DFT results

[HSE] monoclinic HfO2, Ta in an interstitial position, charge +2, spin 1/2, about C1 symmetry, nucleus: Hf with 7 O at 2.11 to 2.24 Å and 1 Ta at 2.76 Å, 2.76 Å from the atom with the most spin (remark: hardly checked against measurements for such a metal; the isotropic part lacks core polarization): isotropic hyperfine coupling constant of ¹⁷⁷Hf = 48.0 MHz, dipolar ¹⁷⁷Hf hyperfine coupling constant T (A∥ = a_iso + 2T) = 9.72 MHz